r2SCAN+rVV10 predicts that La₂Se₃ in Pnma has a density of 6.11 g/cm³, an energy above competing phases of -69 meV/atom and a cohesive energy of 5.67 eV/atom. In experiments on La2Se3 (I-43d), the density is 6.32 g/cm³ and the cohesive energy is 5.11 eV per atom (heats of formation).